Computed values

Within r²SCAN, ZrGeSi (Cmcm) is found to have an enthalpy of formation of -0.65 eV atom⁻¹. Zr3GaC2 (P63/mmc) was studied in PBEsol, where its density ρ equals 6.62 g/cc, its energy above the convex hull of competing phases equals -6 meV atom⁻¹ and its DOS(EF) equals 0.28 per eV per atom. Within r2SCAN+rVV10, a (001)-oriented Aurivillius-phase calcium bismuth tantalate surface (Cmc21) is found to have an E_vac − E_CBM (semilocal DFT) of 4.39 eV and a depth of the valence band maximum below the vacuum level in semilocal DFT of 7.83 eV. Na replacing Sr in Sr3MoO6 (R-3) was studied in r2SCAN, against HSE06's band edges, where its donor depth below Ec equals 2.77 eV, its acceptor ionization energy ΔEA from the valence band edge equals 1.33 eV and its deepest defect level measured from the nearest band edge equals 1.33 eV. Within r²SCAN, YTa3N6 (Ia-3) is found to have a total magnetic moment per atom of 0.00 μ_B/atom. a (110)-oriented schafarzikite-type zinc antimonite surface was studied in band alignment (HSE06, as a correction to r2SCAN), where its electron barrier height Φe from cubic SiC calculated with HSE06 equals 0.66 eV, its HSE06 hole injection barrier from cubic SiC equals 0.74 eV and its minimum band offset relative to cubic SiC at the most stable surface (HSE06) equals 0.66 eV. Within r2SCAN+rVV10, Gd2TiO5 (Pnma) (remark: the magnetic order is undecided) is found to have a total magnetic moment per atom of 0.00 μ_B/atom. As2Te2Se (R-3m) was studied in r2SCAN+D4, where its shear modulus G equals 22 GPa and its Young modulus equals 53 GPa.